DFT results

crystal	case	functional	remark	highest H vibrational frequency in the harmonic approximation [1/cm]	Bader net charge on hydrogen [e]
H-occupied O vacancy in amorphous In-Hf oxide with In:Hf = 5:1	H attached to In (1.86 Å) and a second In (1.95 Å), 2.50 Å from the closest O, charge state q = -1	DFT (r2SCAN)	a learned potential made the glass; this method's wavenumbers just missed their lab check	1368	-0.48
interstitial hydrogen in amorphous indium gallium zinc oxide (In:Ga:Zn = 2:1:3)	charge: -1, H–Zn bond: 1.61 Å, H–In bond: 1.85 Å, nearest O to H: 2.39 Å	DFT (r2SCAN)	a learned potential made the glass; this method's wavenumbers just missed their lab check	1783	-0.41